Computed values

1. TaNbIn (space group I4mm): optB86b-vdW DOS within ~0.2 eV of EF 0.752 states/eV per atom, average band velocity magnitude at EF 3.653 10⁵ m/s
2. Ta5Ru3 (space group P4/mmm), (1 1 0) facet, 9.0 Å film: HSE DOS within ~0.2 eV of EF 0.598 states/eV per atom
3. Zr2MoGe6 (space group C222), (0 0 1) facet, 13.7 Å film: r2SCAN+SOC (remark: doubtful) DOS within ~0.2 eV of EF 0.439 states/eV per atom
4. Ba2CaIn2Sb4 (space group C2/m), (0 1 0) facet, 10.2 Å film: GGA-PBEsol (remark: doubtful) DOS within ~0.2 eV of EF 0.297 states/eV per atom
5. Y2FeGa6, (111) thin film, about 15 Å thick (on the ordered crystal's own axes), with Zn for the outermost Ga: r²SCAN DOS within ~0.2 eV of EF 0.415 states/eV per atom, spin polarisation near the Fermi level -0.64 %, highest spin moment of any atom 2.553 Bohr magnetons
6. Au6CuSn12 (space group R-3), (11-20) surface, 12.1 Å film: r2SCAN+rVV10 DOS within ~0.2 eV of EF 0.435 states/eV per atom
7. Ti3Cu2O (space group P4132), (0 0 1) facet, 6.6 Å film: GGA-PBEsol DOS within ~0.2 eV of EF 1.021 states/eV per atom
8. BaZn2Bi2 (space group I4/mmm), (100) surface, 10.0 Å film: BLYP DOS within ~0.2 eV of EF 0.188 states/eV per atom